First-principles data

According to r²SCAN, a pair made of a Ga vacancy and Al substituting for Ga in wurtzite gallium nitride (P63mc) (charge -2, C1 symmetry, atom: the defect's Al, with 4 N as neighbours) has an on-site force constant (stiffest axis, with all other atoms held) of 27.0 eV/Å², an on-site force constant (middle axis, with all other atoms held) of 20.2 eV/Å² and an on-site force constant (softest axis, with all other atoms held) of 18.2 eV/Å². According to r²SCAN, a pair made of Si substituting for B and C substituting for As in cubic boron arsenide (F-43m) (charge 0, C3v symmetry, atom: the defect's Si, with 1 C, 3 As and 3 B as neighbours) has an on-site force constant (stiffest axis, with all other atoms held) of 21.3 eV/Å², an on-site force constant (middle axis, with all other atoms held) of 17.7 eV/Å² and an on-site force constant (softest axis, with all other atoms held) of 17.7 eV/Å². According to r²SCAN, a pair made of a N interstitial and B substituting for Al in w-aluminum nitride (charge +1, Cs symmetry, atom: the defect's N, with 1 N, 1 B and 1 Al as neighbours) (remark: the ground state's spin is unsure) has an on-site force constant (stiffest axis, with all other atoms held) of 60.9 eV/Å², an on-site force constant (middle axis, with all other atoms held) of 14.1 eV/Å² and an on-site force constant (softest axis, with all other atoms held) of 6.76 eV/Å². At the r²SCAN level, Na on Ca's site next to O on F's site in CaF2 (Fm-3m) (charge +2, Cs symmetry, atom: the defect's O, with 3 F and 1 Na as neighbours) (remark: the structure may be metastable in r2SCAN; the structure changed as it relaxed) shows an on-site force constant (stiffest axis, with all other atoms held) of 27.1 eV/Å², an on-site force constant (middle axis, with all other atoms held) of 11.4 eV/Å² and an on-site force constant (softest axis, with all other atoms held) of 7.28 eV/Å². According to r²SCAN, a pair made of Cl substituting for O and C substituting for Al in alpha-alumina (charge 0, C1 symmetry, atom: the defect's C, with 2 O, 1 Cl and 1 Al as neighbours) has an on-site force constant (stiffest axis, with all other atoms held) of 36.9 eV/Å², an on-site force constant (middle axis, with all other atoms held) of 28.2 eV/Å² and an on-site force constant (softest axis, with all other atoms held) of 16.2 eV/Å². According to r²SCAN, Si on As's site next to Te on As's site in zinc-blende GaAs (F-43m) (charge 0, Cs symmetry, atom: the defect's Si, with 4 Ga as neighbours) has an on-site force constant (stiffest axis, with all other atoms held) of 13.9 eV/Å², an on-site force constant (middle axis, with all other atoms held) of 13.3 eV/Å² and an on-site force constant (softest axis, with all other atoms held) of 12.4 eV/Å². At the r²SCAN level, N on O's site next to Si on Al's site in rhombohedral LaAlO3 (R-3c) (charge +4, C1 symmetry, atom: the defect's N, with 2 O, 1 Si and 3 La as neighbours) shows an on-site force constant (stiffest axis, with all other atoms held) of 37.2 eV/Å², an on-site force constant (middle axis, with all other atoms held) of 22.8 eV/Å² and an on-site force constant (softest axis, with all other atoms held) of 15.5 eV/Å².